Computed values

We ran HSE06 hybrid DFT on a vacancy–S defect pair (VGa–SN) in alpha-GaN (charge -1, spin 1/2, about C1 symmetry, nucleus: Ga with 4 N at 1.93 to 1.96 Å, 1.93 Å from the atom with the most spin) and found that its ⁶⁹Ga nuclear quadrupole coupling eQV_zz/h is 14.3 MHz, its EFG asymmetry parameter η is 0.21, its atomic spin population (Voronoi partitioning) is -0.004 electrons, its integrated s spin density inside the atomic PAW sphere is -0.006 electrons, its Np↑ − Np↓ in the atom's PAW sphere is -0.011 electrons and its d-orbital spin population in the atom's PAW sphere is 0.009 electrons.
When a Zn–N defect pair (ZnGa–NO) in beta-Ga2O3 in C2/m, monoclinic (charge +2, spin 1, on the Ga site with 4 O at a mean 1.84 Å and the O site with 3 Ga at a mean 1.91 Å, about C1 symmetry, nucleus: Ga with 5 O at 1.89 to 2.05 Å, 3.05 Å from the atom with the most spin) is calculated with HSE06 hybrid DFT (remark: the ground state is unsure), the ⁶⁹Ga nuclear quadrupole coupling eQV_zz/h is 28.1 MHz, the EFG asymmetry parameter η is 0.79, the atomic spin population (Voronoi partitioning) is 0.008 electrons, the integrated s spin density inside the atomic PAW sphere is 0.001 electrons, the Np↑ − Np↓ in the atom's PAW sphere is 0.003 electrons and the d-orbital spin population in the atom's PAW sphere is 0.002 electrons.